Simulation summary

Y$_{4}$RhNi$_{3}$ in #25 | DFT-PBEsol | density of electronic states g(E) within roughly 0.4 eV on either side of the Fermi level: 0.713 states/eV per atom
Zr$_{2}$PdGa in #123 | r2SCAN-L | density of electronic states g(E) within roughly 0.4 eV on either side of the Fermi level: 0.783 states/eV per atom